Calculations on the interstitial N2 molecule in InGaZnO4 (amorphous, 270 K/ps cooling) (mean over sites beside voids) with DD-PBE0 (remark: a learned potential made the glass; not checked against measurements; a lower hop is often missed; one hop doesn't show how mobile it is) yield a lowest single-hop barrier (charge 0, N2 moves to another place) of 1.93 eV.

Calculations on interstitial Cl in non-crystalline In-Ga oxide of metal ratio In:Ga = 1:1 (mean over sites) with HISS (remark: a learned potential made the glass; not checked against measurements; a lower hop is often missed; one hop doesn't show how mobile it is) yield a lowest single-hop barrier (charge -1, Cl moves to another place) of 1.55 eV.